Simulation summary

1. Rb2VNbO6 (Fm-3m, cubic), with the lattice vectors of Rb2TaNbO6: DFT-r2SCAN mean NN distance 2.159 Å, mean distance d_avg of the 6 nearest atoms from the V site 1.972 Å
2. VCuNi (Imm2, orthorhombic), with the lattice vectors of VPtNi: DFT-PBE mean NN distance 2.610 Å, mean distance d_avg of the 12 nearest atoms from the Cu site 2.655 Å
3. BaSrOSe (P4/mmm, tetragonal), with the lattice vectors of BaSrOS: DFT-PBE mean NN distance 2.891 Å, mean distance d_avg of the 6 nearest atoms from the Se site 2.950 Å
4. 3C-SiC, +4.5% equibiaxial strain in (001), other strain components zero: DFT-PBEsol mean NN distance 1.945 Å, d_min(Si–first shell) 1.945 Å, first-shell Si bond distance (max.) 1.945 Å
5. Rh2O3(III)-type In2O3, +0.75% shear, axes [100] and [001]: DFT-r2SCAN mean NN distance 2.128 Å, d_min(O–first shell) 2.108 Å, first-shell O bond distance (max.) 2.283 Å
6. TaW3Mo3 (Cm, monoclinic), +1% equibiaxial strain in (001), other strain components zero: DFT-PBE mean NN distance 2.751 Å, d_min(Mo–first shell) 2.739 Å, first-shell Mo bond distance (max.) 3.272 Å
7. Y2Bi2Se3Te3 (Cm, monoclinic), -4.5% equibiaxial strain in (100), other strain components zero: r2SCAN+D3(BJ) mean NN distance 2.876 Å, d_min(Te–first shell) 2.940 Å, first-shell Te bond distance (max.) 3.209 Å
8. Zn2SnSiO6 (R3, rhombohedral), +3% equibiaxial strain in (11-20), other strain components zero: DFT-r2SCAN mean NN distance 1.892 Å, d_min(Sn–first shell) 2.052 Å, first-shell Sn bond distance (max.) 2.182 Å
9. LuNi2 Laves phase, +1.6% uniaxial deformation along [001], cell otherwise fixed: DFT-PBE mean NN distance 2.650 Å, d_min(Lu–first shell) 2.941 Å, first-shell Lu bond distance (max.) 3.084 Å
10. SnSi7 (Amm2, orthorhombic), +2% equibiaxial strain in (001), other strain components zero: DFT-r2SCAN mean NN distance 2.411 Å, d_min(Sn–first shell) 2.535 Å, first-shell Sn bond distance (max.) 2.567 Å
11. PbZnSSe (P3m1, trigonal), with the lattice vectors of PbCdSSe: DFT-PBE mean NN distance 2.650 Å, mean distance d_avg of the 6 nearest atoms from the Zn site 2.823 Å
12. Ti2Nb2VN5 (R3m, rhombohedral), +1.5% equibiaxial strain in (0001), other strain components zero: DFT (LDA) mean NN distance 2.114 Å, d_min(V–first shell) 2.068 Å, first-shell V bond distance (max.) 2.100 Å
13. HfWS4 (C2/m), on the lattice of HfZrS4: rev-vdW-DF2 mean NN distance 2.499 Å, mean distance d_avg of the 6 nearest atoms from the W site 2.488 Å
14. WSeTe, sheet: DFT-PBE mean NN distance 2.608 Å, vertical distance between the top and bottom atoms 3.666 Å, a-axis lattice constant 3.435 Å, unit cell dimension b 5.935 Å, mean distance d_avg of the 6 nearest atoms from the W site 2.643 Å
15. InTe (Fm-3m), +1% biaxial strain in the (001) plane, other dimensions held: DFT (LDA) mean NN distance 3.039 Å, d_min(Te–first shell) 3.039 Å, first-shell Te bond distance (max.) 3.069 Å
16. Ge3Si3N8 (Imm2, orthorhombic), +2.25% shear, axes [001] and [010]: DFT-PBE mean NN distance 1.870 Å, d_min(N–first shell) 1.804 Å, first-shell N bond distance (max.) 2.020 Å
17. InGaO3 (R3c, rhombohedral), +5.4% shear, axes [1-100] and [11-20]: DFT-PBEsol mean NN distance 1.972 Å, d_min(Ga–first shell) 1.921 Å, first-shell Ga bond distance (max.) 2.157 Å
18. LaInN2 (P4/mmm, tetragonal), with the lattice vectors of LaYN2: DFT-PBEsol mean NN distance 2.534 Å, mean distance d_avg of the 6 nearest atoms from the In site 2.535 Å
19. WMoN2 (P3m1, trigonal), +1.5% equibiaxial strain in (0001), other strain components zero: DFT-PBE mean NN distance 2.176 Å, d_min(N–first shell) 2.155 Å, first-shell N bond distance (max.) 2.264 Å
20. CoNiGeSi (Pmm2, orthorhombic), +2.4% uniaxial deformation along [001], cell otherwise fixed: DFT-PBEsol mean NN distance 2.384 Å, d_min(Co–first shell) 2.379 Å, first-shell Co bond distance (max.) 2.974 Å
21. HfW2Ti5C8 (C2/m, monoclinic), +2.25% shear, axes [010] and [001]: DFT-r2SCAN mean NN distance 2.159 Å, d_min(C–first shell) 2.136 Å, first-shell C bond distance (max.) 2.255 Å
22. W2Mo2Se5Te3 (P3m1, trigonal), -3% uniaxial deformation along [11-20], cell otherwise fixed: rev-vdW-DF2 mean NN distance 2.580 Å, d_min(Te–first shell) 2.704 Å, first-shell Te bond distance (max.) 2.725 Å
23. Zn2NCl (P3m1, trigonal), +2% equibiaxial strain in (0001), other strain components zero: PBE+D3(BJ) mean NN distance 2.070 Å, d_min(N–first shell) 1.888 Å, first-shell N bond distance (max.) 2.043 Å
24. HfTiCu2Ge2 (I4mm, tetragonal), +3.6% equibiaxial strain in (110), other strain components zero: DFT-PBEsol mean NN distance 2.604 Å, d_min(Cu–first shell) 2.566 Å, first-shell Cu bond distance (max.) 3.015 Å